First-principles data

Within r²SCAN, ZrCu2Be3 in Cmmm, no. 65 is found to have a calculated energy band gap of 0.0 eV. Ca2GaGeN in P2_1/m, no. 11 was studied in r²SCAN, where its density equals 3.89 g/cc, its energy relative to competing phases equals -25 meV per atom and its cohesive energy equals 3.98 eV per atom.